Computed values

Sc8AuGa2 (space group C2/m) was studied in DFT (r2SCAN), where its N(E$_F$) equals 0.71 per eV per atom.
Ga$_2$CuY (space group Cmcm, orthorhombic) was studied in DFT (r2SCAN), where its N(E$_F$) equals 0.43 per eV per atom.
Within DFT (r2SCAN), Cu$_2$BaP$_4$ (space group Fddd, orthorhombic) is found to have a N(E$_F$) of 0.11 per eV per atom.
Zn$_{11}$IrLa (space group C2/m, monoclinic) was studied in DFT (r2SCAN), where its N(E$_F$) equals 0.29 per eV per atom.